DFT results

vdW-DF-cx gives Ge-site Bi (Bi(Ge)) in SrSnGeO5 (No. 15) (1-in-4 replacement) a net spin magnetisation per cell of 0.925 μ_B and a max. atomic spin moment ms of 0.178 μ_B.

DFT (r2SCAN) predicts that intermetallic BaSrPt2Al3 (No. 8) has a density of states N(E) averaged over approximately EF ± 0.4 eV of 0.453 states/eV per atom, a Voigt–Reuss–Hill shear modulus of 34.02 GPa, an aggregate Young's modulus Y (VRH) of 88.02 GPa, a mixing energy relative to Sr2Pt2Al3 and Ba2Pt2Al3 in the C2/m structure of 14.25 meV per atom, a νH of 0.293 and an aggregate compressional wave velocity VP of 4.046 km/s.